We ran transition-state theory with Eckart tunneling on ωB97M-V//ωB97X-D3(BJ) on the gas-phase protolysis TiCpCl3 + HI → TiCpCl2I + HCl (remark: this method missed its lab check on rates) and found that its log10 of the per-collision reaction probability at 100 °C in the high-pressure limit is -15.2, its log10 of the per-collision reaction probability at 200 °C in the high-pressure limit is -13.1, its log10 of the per-collision reaction probability at 300 °C in the high-pressure limit is -11.6 and its log10 of the per-collision reaction probability at 400 °C in the high-pressure limit is -10.6.
When the gas-phase abstraction Mo(PhEt)2 + CH3 → Mo(cyclo[C(CH2CH2)CHCHCHCHCH])(PhEt) + CH4 (PhEt: ethylbenzene) is calculated with transition-state theory with Eckart tunneling on ωB97M-V//ωB97X-D3(BJ) (remark: not checked against measurements), the log10 of the per-collision reaction probability at 100 °C in the high-pressure limit is -9.9, the log10 of the per-collision reaction probability at 200 °C in the high-pressure limit is -8.8, the log10 of the per-collision reaction probability at 300 °C in the high-pressure limit is -7.9 and the log10 of the per-collision reaction probability at 400 °C in the high-pressure limit is -7.3.
When the gas-phase reaction Al(CH₃)₂Cl + H₂O₂ → Al(CH₃)(OOH)Cl + CH₄ is calculated with transition-state theory with Eckart tunneling on ωB97M-V//ωB97X-D3(BJ) (remark: this method missed its lab check on rates), the log10 of the per-collision reaction probability at 100 °C in the high-pressure limit is -5.0, the log10 of the per-collision reaction probability at 200 °C in the high-pressure limit is -5.0, the log10 of the per-collision reaction probability at 300 °C in the high-pressure limit is -5.0 and the log10 of the per-collision reaction probability at 400 °C in the high-pressure limit is -4.9.
When the gas-phase reaction PtF₆ + HBr → PtBrF₅ + HF is calculated with transition-state theory with Eckart tunneling on ωB97M-V//ωB97X-D3(BJ) (remark: this method missed its lab check on rates; in ωB97M-V at 300 °C it's limited by collisions, so only an upper bound; overstated, as the saddle lies below the reactants; strong spin-orbit coupling is left out), the log10 of the per-collision reaction probability at 100 °C in the high-pressure limit is 0.0, the log10 of the per-collision reaction probability at 200 °C in the high-pressure limit is 0.0, the log10 of the per-collision reaction probability at 300 °C in the high-pressure limit is 0.0 and the log10 of the per-collision reaction probability at 400 °C in the high-pressure limit is 0.0.
We ran transition-state theory with Eckart tunneling on ωB97M-V//ωB97X-D3(BJ) on the gas-phase oxidative addition IrCl(CO)3 + HI → IrHClI(CO)3 (remark: this method missed its lab check on rates; may be far slower at low pressure) and found that its log10 of the per-collision reaction probability at 100 °C in the high-pressure limit is -8.9, its log10 of the per-collision reaction probability at 200 °C in the high-pressure limit is -8.0, its log10 of the per-collision reaction probability at 300 °C in the high-pressure limit is -7.4 and its log10 of the per-collision reaction probability at 400 °C in the high-pressure limit is -7.0.
When the gas-phase addition MoOCl4 + SiH3N(CH3)2 → Mo(N(CH3)2)(SiH3O)Cl4 is calculated with transition-state theory with Eckart tunneling on ωB97M-V//ωB97X-D3(BJ) (remark: not checked against measurements; may be far slower at low pressure), the log10 of the per-collision reaction probability at 100 °C in the high-pressure limit is -17.8, the log10 of the per-collision reaction probability at 200 °C in the high-pressure limit is -15.5, the log10 of the per-collision reaction probability at 300 °C in the high-pressure limit is -14.0 and the log10 of the per-collision reaction probability at 400 °C in the high-pressure limit is -12.9.
We ran transition-state theory with Eckart tunneling on ωB97M-V//ωB97X-D3(BJ) on the gas-phase abstraction Al(CH3CH(CH3)O)(CH3)2 + Br → Al(CH3CH(CH3)O)(CH2)(CH3) + HBr (remark: the pair may be trapped as a complex) and found that its log10 of the per-collision reaction probability at 100 °C in the high-pressure limit is -8.6, its log10 of the per-collision reaction probability at 200 °C in the high-pressure limit is -7.4, its log10 of the per-collision reaction probability at 300 °C in the high-pressure limit is -6.5 and its log10 of the per-collision reaction probability at 400 °C in the high-pressure limit is -5.9.
We ran transition-state theory with Eckart tunneling on ωB97M-V//ωB97X-D3(BJ) on the gas-phase reaction Si(OCH₃)₂(OH)₂ + H₂O → Si(OCH₃)(OH)₃ + CH₃OH (remark: this method missed its lab check on rates) and found that its log10 of the per-collision reaction probability at 100 °C in the high-pressure limit is -16.7, its log10 of the per-collision reaction probability at 200 °C in the high-pressure limit is -14.4, its log10 of the per-collision reaction probability at 300 °C in the high-pressure limit is -12.9 and its log10 of the per-collision reaction probability at 400 °C in the high-pressure limit is -11.8.
We ran transition-state theory with Eckart tunneling on ωB97M-V//ωB97X-D3(BJ) on the vapor-phase ligand metathesis of WO(CH₃)₃Cl with Al(CH₃)₃ giving WO(CH₃)₄ and Al(CH₃)₂Cl (remark: not checked against measurements; overstated, as the saddle lies below the reactants) and found that its log10 of the per-collision reaction probability at 100 °C in the high-pressure limit is -1.4, its log10 of the per-collision reaction probability at 200 °C in the high-pressure limit is -2.6, its log10 of the per-collision reaction probability at 300 °C in the high-pressure limit is -3.4 and its log10 of the per-collision reaction probability at 400 °C in the high-pressure limit is -3.9.
When the gas-phase abstraction TaH3Cp2 + CH3 → TaH2Cp2 + CH4 is calculated with transition-state theory with Eckart tunneling on ωB97M-V//ωB97X-D3(BJ) (remark: not checked against measurements; strong spin-orbit coupling is left out), the log10 of the per-collision reaction probability at 100 °C in the high-pressure limit is -4.7, the log10 of the per-collision reaction probability at 200 °C in the high-pressure limit is -4.5, the log10 of the per-collision reaction probability at 300 °C in the high-pressure limit is -4.3 and the log10 of the per-collision reaction probability at 400 °C in the high-pressure limit is -4.2.
We ran transition-state theory with Eckart tunneling on ωB97M-V//ωB97X-D3(BJ) on the gas-phase ligand metathesis Co(acac)2 + SiH₂I₂ → Co(acac)I + SiH₂IOC(CH₃)(CHC(CH₃)(O)) (acac: acetylacetonate) (remark: not checked against measurements) and found that its log10 of the per-collision reaction probability at 100 °C in the high-pressure limit is -8.2, its log10 of the per-collision reaction probability at 200 °C in the high-pressure limit is -7.9, its log10 of the per-collision reaction probability at 300 °C in the high-pressure limit is -7.7 and its log10 of the per-collision reaction probability at 400 °C in the high-pressure limit is -7.5.
When the gas-phase reaction RhF₆ + CH₃CH₂OH → Rh(CH₃CH₂O)F₅ + HF is calculated with transition-state theory with Eckart tunneling on ωB97M-V//ωB97X-D3(BJ) (remark: this method missed its lab check on rates; in ωB97M-V at 300 °C it's limited by collisions, so only an upper bound; needs a change of spin, so may be far slower; overstated, as the saddle lies below the reactants), the log10(k/k_coll) at 100 °C, quartet path, high-pressure limit is 0.0, the log10(k/k_coll) at 200 °C, quartet path, high-pressure limit is 0.0, the log10(k/k_coll) at 300 °C, quartet path, high-pressure limit is 0.0 and the log10(k/k_coll) at 400 °C, quartet path, high-pressure limit is 0.0.
We ran transition-state theory with Eckart tunneling on ωB97M-V//ωB97X-D3(BJ) on the gas-phase ligand exchange TaBr5 + BCl3 → TaBr4Cl + BBrCl2 (remark: not checked against measurements) and found that its log10 of the per-collision reaction probability at 100 °C in the high-pressure limit is -6.8, its log10 of the per-collision reaction probability at 200 °C in the high-pressure limit is -6.5, its log10 of the per-collision reaction probability at 300 °C in the high-pressure limit is -6.3 and its log10 of the per-collision reaction probability at 400 °C in the high-pressure limit is -6.2.
We ran transition-state theory with Eckart tunneling on ωB97M-V//ωB97X-D3(BJ) on the gas-phase insertion pathway from GeCl₄ + SiHCl to GeCl₃SiHCl₂ (remark: this method missed its lab check on rates; may be far slower at low pressure) and found that its log10 of the per-collision reaction probability at 100 °C in the high-pressure limit is -5.7, its log10 of the per-collision reaction probability at 200 °C in the high-pressure limit is -5.5, its log10 of the per-collision reaction probability at 300 °C in the high-pressure limit is -5.4 and its log10 of the per-collision reaction probability at 400 °C in the high-pressure limit is -5.3.
We ran transition-state theory with Eckart tunneling on ωB97M-V//ωB97X-D3(BJ) on the gas-phase abstraction reaction between Rh(EtCp)(CO)2 and CH₃ yielding Rh(cyclo[C(CHCH₃)CHCHCHCH])(CO)₂ plus CH₄ (remark: not checked against measurements) and found that its log10 of the per-collision reaction probability at 100 °C in the high-pressure limit is -8.8, its log10 of the per-collision reaction probability at 200 °C in the high-pressure limit is -8.0, its log10 of the per-collision reaction probability at 300 °C in the high-pressure limit is -7.3 and its log10 of the per-collision reaction probability at 400 °C in the high-pressure limit is -6.8.
When the abstraction RhH(CO)₄(g) + F(g) → Rh(CO)₄(g) + HF(g) is calculated with transition-state theory with Eckart tunneling on ωB97M-V//ωB97X-D3(BJ) (remark: not checked against measurements; in ωB97M-V at 300 °C it's limited by collisions, so only an upper bound; overstated, as the saddle lies below the reactants), the log10 of the per-collision reaction probability at 100 °C in the high-pressure limit is 0.0, the log10 of the per-collision reaction probability at 200 °C in the high-pressure limit is 0.0, the log10 of the per-collision reaction probability at 300 °C in the high-pressure limit is 0.0 and the log10 of the per-collision reaction probability at 400 °C in the high-pressure limit is 0.0.
We ran transition-state theory with Eckart tunneling on ωB97M-V//ωB97X-D3(BJ) on the gas-phase abstraction Cu(hfac)(cod) + OH → Cu(cyclo[CH2CH2CHCHCH2CHCHCH])(hfac) + H2O (cod: 1,5-cyclooctadiene, hfac: hexafluoroacetylacetonate) (remark: not checked against measurements; overstated, as the saddle lies below the reactants) and found that its log10 of the per-collision reaction probability at 100 °C in the high-pressure limit is 0.0, its log10 of the per-collision reaction probability at 200 °C in the high-pressure limit is -0.1, its log10 of the per-collision reaction probability at 300 °C in the high-pressure limit is -0.4 and its log10 of the per-collision reaction probability at 400 °C in the high-pressure limit is -0.9.
We ran transition-state theory with Eckart tunneling on ωB97M-V//ωB97X-D3(BJ) on the gas-phase abstraction Ni(EtCp)2 + F → Ni(cyclo[C(CHCH3)CHCHCHCH])(EtCp) + HF (remark: not checked against measurements; in ωB97M-V at 300 °C it's limited by collisions, so only an upper bound; overstated, as the saddle lies below the reactants) and found that its log10 of the per-collision reaction probability at 100 °C in the high-pressure limit is 0.0, its log10 of the per-collision reaction probability at 200 °C in the high-pressure limit is 0.0, its log10 of the per-collision reaction probability at 300 °C in the high-pressure limit is 0.0 and its log10 of the per-collision reaction probability at 400 °C in the high-pressure limit is 0.0.
We ran transition-state theory with Eckart tunneling on ωB97M-V//ωB97X-D3(BJ) on the gas-phase reaction WO(NH₂)₂Cl₂ + NH₃ → WO(NH₂)₃Cl + HCl (remark: this method missed its lab check on rates) and found that its log10 of the per-collision reaction probability at 100 °C in the high-pressure limit is -9.5, its log10 of the per-collision reaction probability at 200 °C in the high-pressure limit is -8.5, its log10 of the per-collision reaction probability at 300 °C in the high-pressure limit is -7.8 and its log10 of the per-collision reaction probability at 400 °C in the high-pressure limit is -7.2.
We ran transition-state theory with Eckart tunneling on ωB97M-V//ωB97X-D3(BJ) on the gas-phase protolysis WH2Cp2 + CH3C(O)OH → WH2(CH3C(O)O)Cp + CpH (remark: this method missed its lab check on rates) and found that its log10 of the per-collision reaction probability at 100 °C in the high-pressure limit is -26.3, its log10 of the per-collision reaction probability at 200 °C in the high-pressure limit is -21.9, its log10 of the per-collision reaction probability at 300 °C in the high-pressure limit is -19.1 and its log10 of the per-collision reaction probability at 400 °C in the high-pressure limit is -17.1.
We ran transition-state theory with Eckart tunneling on ωB97M-V//ωB97X-D3(BJ) on the gas-phase metathesis reaction Ta(N(CH₃)₂)5 + Si₂H₆ ⟶ TaH(N(CH₃)₂)4 + CH₃N(CH₃)SiH₂SiH₃ (remark: not checked against measurements) and found that its log10 of the per-collision reaction probability at 100 °C in the high-pressure limit is -11.7, its log10 of the per-collision reaction probability at 200 °C in the high-pressure limit is -10.6, its log10 of the per-collision reaction probability at 300 °C in the high-pressure limit is -9.9 and its log10 of the per-collision reaction probability at 400 °C in the high-pressure limit is -9.4.
We ran transition-state theory with Eckart tunneling on ωB97M-V//ωB97X-D3(BJ) on the gas-phase reaction Nb((CH₃)₃CN)(N(CH₃)₂)3 + CH₃OH → Nb((CH₃)₃CNH)(N(CH₃)₂)3(CH₃O) (remark: not checked against measurements; may be far slower at low pressure) and found that its log10 of the per-collision reaction probability at 100 °C in the high-pressure limit is -8.0, its log10 of the per-collision reaction probability at 200 °C in the high-pressure limit is -7.5, its log10 of the per-collision reaction probability at 300 °C in the high-pressure limit is -7.2 and its log10 of the per-collision reaction probability at 400 °C in the high-pressure limit is -6.9.
We ran transition-state theory with Eckart tunneling on ωB97M-V//ωB97X-D3(BJ) on the gas-phase insertion Si(CH3)3(N(CH3)2) + SiHCl → CH3N(CH3)Si(CH3)2SiHClCH3 (remark: this method missed its lab check on rates; may be far slower at low pressure) and found that its log10 of the per-collision reaction probability at 100 °C in the high-pressure limit is -14.5, its log10 of the per-collision reaction probability at 200 °C in the high-pressure limit is -12.9, its log10 of the per-collision reaction probability at 300 °C in the high-pressure limit is -11.8 and its log10 of the per-collision reaction probability at 400 °C in the high-pressure limit is -11.0.
We ran transition-state theory with Eckart tunneling on ωB97M-V//ωB97X-D3(BJ) on the gas-phase reaction MoO₂(NH₂)Cl + NH₃ → MoO₂(NH₂)₂ + HCl (remark: this method missed its lab check on rates) and found that its log10 of the per-collision reaction probability at 100 °C in the high-pressure limit is -12.4, its log10 of the per-collision reaction probability at 200 °C in the high-pressure limit is -10.7, its log10 of the per-collision reaction probability at 300 °C in the high-pressure limit is -9.6 and its log10 of the per-collision reaction probability at 400 °C in the high-pressure limit is -8.8.